DFT results

| formula | symmetry | case | theory | lowest optical phonon at the zone centre (negative if imaginary) [cm⁻¹] |
|---|---|---|---|---|
| AgCuPdSn | F-43m, no. 216 | - | MACE-MPA-0 (machine-learned potential) | 101.2 |
| zinc-blende SiGe | F-43m | -2% uniaxial strain along [111] | Tersoff (force field) | 449.6 |